DFT results

Calculations on AgInSTe(010) surface in Cc, no. 9 (13.0 Å slab) with r²SCAN yield a CBM depth below vacuum of 4.39 eV.